A-type yttria; r²SCAN; E_ST(h⁺): 0.33 eV; ε_STH − ε_VBM: 1.32 eV